Crystal; Space group; Case; Functional; Remark; Highest phonon wavenumber at q = 0 (without LO–TO splitting) [cm-1]
CdSbP; C2, monoclinic; +1.5% uniaxial strain along [100]; LDA; without LO-TO splitting; 422
Hf2Pt2ZnHg; C2/m, monoclinic; +1.6% biaxial strain in the (001) plane; SevenNet-l3i5 (machine-learned potential); without LO-TO splitting; 219